[DFT (LDA)] Bi3InS6 (space group R3m), +4.5% biaxial strain in (0001), no Poisson relaxation: energy difference ΔE with respect to the unstrained lattice = 40.53 meV per atom, mean in-plane stress (negative in compression) = 5.564 GPa
[DFT (r2SCAN)] cubic Cs2NaAlF6 (space group Fm-3m), -2% biaxial strain in the (001) plane: energy difference ΔE with respect to the unstrained lattice = 1.796 meV per atom, mean in-plane stress (negative in compression) = -0.920 GPa
[PET-OMat-S (machine-learned potential)] ZrAl3-type Pd3In (space group I4/mmm), +2% uniaxial strain along [001]: energy difference ΔE with respect to the unstrained lattice = 1.348 meV per atom, σ (uniaxial, tension positive) = 1.292 GPa
[r²SCAN+rVV10] magnesium boron nitride (space group P6_3/mmc), (0001) in-plane biaxial strain of -1.5%: energy difference ΔE with respect to the unstrained lattice = 4.489 meV per atom, mean in-plane stress (negative in compression) = -3.820 GPa
[EAM (force field)] MgPd5 (space group Cmmm), (001) in-plane biaxial strain of +2.4%: energy difference ΔE with respect to the unstrained lattice = 3.695 meV per atom, mean in-plane stress (negative in compression) = 1.384 GPa
[DFT-PBEsol] Ga2AlN2P (space group Imm2), (001) in-plane biaxial strain of +0.8%: energy difference ΔE with respect to the unstrained lattice = 0.904 meV per atom, mean in-plane stress (negative in compression) = 1.512 GPa
[SOGGA] Al2TeSe4 (space group I4/m), under uniaxial strain of -1% in the [110] direction: energy difference ΔE with respect to the unstrained lattice = 0.390 meV per atom, σ (uniaxial, tension positive) = -0.465 GPa
[PET-OMAD-S (machine-learned potential)] Ga2AlN3 (space group Imm2), +2% biaxial strain in (001), no Poisson relaxation: energy difference ΔE with respect to the unstrained lattice = 10.90 meV per atom, mean in-plane stress (negative in compression) = 7.555 GPa
[PET-OMat-S (machine-learned potential)] hexagonal InGaO3 (space group P6_3/mmc), under uniaxial strain of -0.75% in the [11-20] direction: energy difference ΔE with respect to the unstrained lattice = 0.342 meV per atom, σ (uniaxial, tension positive) = -1.271 GPa
[DFT (r2SCAN)] t-hafnium oxide, +1.8% [001]/[110] shear strain: energy difference ΔE with respect to the unstrained lattice = 0.204 meV per atom, shear stress = 0.329 GPa
[DFT (LDA)] Sn2Si3Ge3 (space group Pm), under uniaxial strain of -1% in the [001] direction: energy difference ΔE with respect to the unstrained lattice = 0.868 meV per atom, σ (uniaxial, tension positive) = -1.040 GPa
[DFT (r2SCAN)] Sn2GeSi (space group P-4m2), (001) in-plane biaxial strain of -1%: energy difference ΔE with respect to the unstrained lattice = 1.929 meV per atom, mean in-plane stress (negative in compression) = -1.075 GPa
[PET-OMat-S+D3(BJ) (machine-learned potential)] ferroelectric LiTaO3 (space group R3c), +1.5% biaxial strain in the (0001) plane: energy difference ΔE with respect to the unstrained lattice = 3.373 meV per atom, mean in-plane stress (negative in compression) = 3.333 GPa
[rVV10] hafnium trisulfide (space group P2_1/m), +1.8% [100]/[010] shear strain: energy difference ΔE with respect to the unstrained lattice = 0.711 meV per atom, shear stress = 0.603 GPa
[MEAM (force field)] VNi (space group P21/m), -0.8% uniaxial strain along [010]: energy difference ΔE with respect to the unstrained lattice = 0.693 meV per atom, σ (uniaxial, tension positive) = -2.225 GPa
[DFT-PBEsol] PbSn4SeTe4 (space group I4mm), (100) in-plane biaxial strain of +3%: energy difference ΔE with respect to the unstrained lattice = 11.69 meV per atom, mean in-plane stress (negative in compression) = 1.791 GPa
[PET-OMat-S (machine-learned potential)] Cs2H2FCl3 (space group Fmm2), under uniaxial strain of -1.2% in the [100] direction: energy difference ΔE with respect to the unstrained lattice = 0.161 meV per atom, σ (uniaxial, tension positive) = -0.151 GPa
[MACE-MPA-0 (machine-learned potential)] CaTlSbBr2Cl4 (space group C2), -1.5% uniaxial strain along [001]: energy difference ΔE with respect to the unstrained lattice = 0.261 meV per atom, σ (uniaxial, tension positive) = -0.150 GPa
[DFT (LDA)] RbCdClBr2 (space group P2_1/m), +1.5% biaxial strain in (001), no Poisson relaxation: energy difference ΔE with respect to the unstrained lattice = 2.159 meV per atom, mean in-plane stress (negative in compression) = 0.731 GPa
[DFT (LDA)] Sc2InN3 (space group P-3m1), under uniaxial strain of +1% in the [0001] direction: energy difference ΔE with respect to the unstrained lattice = 1.153 meV per atom, σ (uniaxial, tension positive) = 3.605 GPa
[PET-MAD-S 1.6 (machine-learned potential)] Ba2MgCdZn2Se6 (space group C2/m), (010) in-plane biaxial strain of -1.6%: energy difference ΔE with respect to the unstrained lattice = 3.127 meV per atom, mean in-plane stress (negative in compression) = -1.220 GPa
[PBEsol+D4] B1 zinc oxide, under uniaxial strain of -1% in the [111] direction: energy difference ΔE with respect to the unstrained lattice = 0.669 meV per atom, σ (uniaxial, tension positive) = -2.220 GPa
[PET-OMAD-S+D3(BJ) (machine-learned potential)] Cd3STe2 (space group Imm2), (001) in-plane biaxial strain of -1%: energy difference ΔE with respect to the unstrained lattice = 0.790 meV per atom, mean in-plane stress (negative in compression) = -0.428 GPa
[DFT (r2SCAN)] zinc-blende ZnSe (space group F-43m), +2.25% shear strain between [110] and [001]: energy difference ΔE with respect to the unstrained lattice = 1.485 meV per atom, shear stress = 0.928 GPa
[DFT (r2SCAN)] AgPbSeF (space group P4/nmm), (001) in-plane biaxial strain of -0.5%: energy difference ΔE with respect to the unstrained lattice = 0.274 meV per atom, mean in-plane stress (negative in compression) = -0.438 GPa
[DFT (r2SCAN)] Li2HgSiSe2Te2 (space group Fmm2), +1.2% [010]/[100] shear strain: energy difference ΔE with respect to the unstrained lattice = 0.108 meV per atom, shear stress = 0.109 GPa
[DFT-PBEsol] Ba2LaTaO6 (space group R-3), under uniaxial strain of +2.4% in the [1-100] direction (remark: doubtful: a reported test of magnetic order or of stability may not show what is said of it): energy difference ΔE with respect to the unstrained lattice = 1.828 meV per atom
[SevenNet-l3i5 (machine-learned potential)] Mg2HfO4 (space group C2/m), -2.25% biaxial strain in (100), no Poisson relaxation: energy difference ΔE with respect to the unstrained lattice = 13.64 meV per atom, mean in-plane stress (negative in compression) = -7.735 GPa
[MACE-MPA-0 (machine-learned potential)] Na2TaBiO6 (space group R3), -1.6% biaxial strain in the (10-10) plane: energy difference ΔE with respect to the unstrained lattice = 4.815 meV per atom, mean in-plane stress (negative in compression) = -3.755 GPa
[DFT (LDA)] Cu2CdGeSe3Te (space group Cm), under uniaxial strain of +1% in the [010] direction: energy difference ΔE with respect to the unstrained lattice = 0.489 meV per atom, σ (uniaxial, tension positive) = 0.643 GPa
[MACE-MPA-0 (machine-learned potential)] MgHfPtZn (space group F-43m), (001) in-plane biaxial strain of -0.75%: energy difference ΔE with respect to the unstrained lattice = 0.865 meV per atom, mean in-plane stress (negative in compression) = -1.064 GPa
[SevenNet-0 (machine-learned potential)] AgCuCdSiSe4 (space group I-4), +3.6% uniaxial strain along [110]: energy difference ΔE with respect to the unstrained lattice = 4.016 meV per atom, σ (uniaxial, tension positive) = 1.459 GPa